{"compound": "orthorhombic InAlSiO4", "space_group": "Pna21, No. 33", "method": "HSE", "computed direct gap E_g^dir [eV]": 3.44}
{"compound": "tetragonal LiAlO2 (lithium metaaluminate)", "space_group": "I-42d, No. 122", "method": "HSE", "computed direct gap E_g^dir [eV]": 7.15, "crystal density [g/cc]": 2.72, "signed distance to the hull of all other phases (positive above) [meV per atom]": 24, "experiment": "LiAlO2 (phase not stated): density = 2.554 g/cm³"}
{"compound": "BiSbOS2", "space_group": "P4/nmm", "method": "HSE", "computed direct gap E_g^dir [eV]": 0.48}
{"compound": "alpha-lead(IV) oxide", "method": "HSE", "computed direct gap E_g^dir [eV]": 0.30, "crystal density [g/cc]": 9.80, "signed distance to the hull of all other phases (positive above) [meV per atom]": 14, "experiment": "density = 9.8 g/cm³ (α (columbite), X-ray)"}